Computed values

1. Si2Cl6 adsorbed on amorphous SiO2 with 4.1 OH per nm², coverage 0.69 per nm², intact: rev-vdW-DF2//r2SCAN+rVV10 (remark: the same calculation in r2SCAN+rVV10 missed its lab check; one small patch, and a learned potential made the glass; the surface is metastable, as it has a lower form) E_slab+ads − E_slab − E_ads,free -0.70 eV
2. EtCpH adsorbed on hydroxylated α-Al2O3(0001), with 15.3 bridging OH per nm², intact molecule, surface coverage 0.73 nm^-2: rev-vdW-DF2//r2SCAN+rVV10 (remark: not checked against measurements) E_slab+ads − E_slab − E_ads,free -0.66 eV